Calculated properties

At the RPBE//r2SCAN+rVV10 level, the reaction Hf(dmae)* + F* + Hdmae(g) → Hf(dmae)2* + HF(g) (dmae = 2-dimethylaminoethoxide) at a top Hf atom (originally bonded to already come out onto the surface, 6.3 Å from its site, and has 6 F) on fluorinated ($\bar{1}$11) facet of m-HfO$_2$ carrying 18.3 F per square nanometre (restructured surface, 1.31 nm² supercell) (remark: not checked against measurements; includes a rearrangement of the surface; the last uptake includes an O atom's return to its site; the surface has many rebuilt forms, and lower ones may exist; the surface is metastable, as it has a lower form) shows a ΔE of ligand uptake of -0.15 eV. At the PBEsol on HSE06 geometries level, the $\mathrm{Vac_{Si}}$-$\mathrm{Vac_{Si}}$ associate in Si (silicon) (charge +1, spin 1/2, about C2h symmetry, nucleus: Si with 4 Si at 2.35 to 2.38 Å, 3.81 Å from the atom with the most spin, mean of 4 alike) (remark: the ground state is unsure; not the lowest state that a search found) shows a spin-up minus spin-down electron count in the atom's Voronoi cell of 0.015 electrons.